Calculations on Ni3W [P63/mmc] with MS1 yield a density of states within about 0.2 eV of the Fermi energy of 0.938 states/eV per atom.

Calculations on Ti3Co3NiPtAl2 [Cm] (-3.6% uniaxial strain along [010]) with PBEsol yield a density of states within about 0.2 eV of the Fermi energy of 0.799 states/eV per atom, a spin polarization P close to the Fermi level of 4.26 %, a maximum atom-resolved spin moment of 0.688 μ_B, an E_strained − E_unstrained of 10.06 meV/atom and a uniaxial stress (tension positive) of -6.003 GPa.